ordered Zr<sub>0.75</sub>Ti<sub>0.25</sub>O<sub>2</sub> (space group I-42m, #121), +1.5% biaxial strain in the (001) plane; DFT (PBE) (remark: doubtful); directionally averaged hole effective mass (harmonic mean) 1.708 m_0